LAK predicts that AlO6ScY2 (P4/mmm, No. 123) (remark: doubtful: it includes the strain energy of another functional's geometry) has a formation energy per atom of -3.43 eV atom⁻¹.
DFT (LDA) predicts that As2AlB3N6 (P3m1) (remark: doubtful: it includes the strain energy of another functional's geometry) has a formation energy per atom of -0.41 eV atom⁻¹.
DFT (PBE) predicts that Al2CuO2S2 (Imma, No. 74) (remark: doubtful: it includes the strain energy of another functional's geometry) has a formation energy per atom of -1.41 eV atom⁻¹.
As measured, O4TiZr (Pbcn) has a formation enthalpy of -2024.1 kJ/mol (298 K). DFT (r2SCAN) predicts that O4TiZr (P-4m2, No. 115) (remark: doubtful: it includes the strain energy of another functional's geometry) has a formation energy per atom of -3.44 eV atom⁻¹.